| Crystal | Space group | Case | Theory | Result |
|---|---|---|---|---|
| Fe5CoPdPt3 | Pmm2 | - | EAM (force field) | bulk modulus 184 GPa |
| VMoNb2S8 | P-6m2 | - | rVV10 | elastic constant C13 11.56 GPa; elastic constant C33 55.70 GPa; elastic constant C44 7.30 GPa; largest spin moment on one atom 0.873 μB; Poisson's ratio (Hill average) 0.292 |
| La2IrGe3 | P6/mmm | Pd substituting for Ir, 1 in 4 | DFT-HSE06 | substitution energy -0.58 eV |
| Ga3In2As5 | Cm | Ga_i^0 center, 30-atom supercell | DFT-r2SCAN | largest shift of a host atom 0.236 Å |
| Co3Sc2Ge | P63/mmc | - | DFT-HSE06 | formation energy -0.18 eV per atom |
| HfTl2Se3 | P21/m | (0 1 0) slab, thickness t = 4.0 Å | DFT-HSE06 | theoretical smallest direct gap 2.816 eV |
| WRhNi6 | I4/mmm | (100) surface, 9.1 Å film | HISS | density of states within about 0.2 eV of the Fermi level 0.272 states/eV per atom; spin polarisation near the Fermi level 7.73 %; largest spin moment on one atom 1.436 μB |
| θ-aluminum oxide | - | H_O center (site 1 of 3), H doping level: 2.78% | DFT (LDA) | net spin moment of the cell 1 μB; largest spin moment on one atom 0.678 μB |